TaSi₂ [P6₂22], B bound to the Ta vacancy, B adjacent to 4 Si by DFT (r2SCAN) → B vibrational energy ħω (lowest of three modes, frozen host lattice) 66 meV, B LVM energy (middle of 3 modes, fixed host) 79 meV, ħω_max of the three B modes (fixed host) 86 meV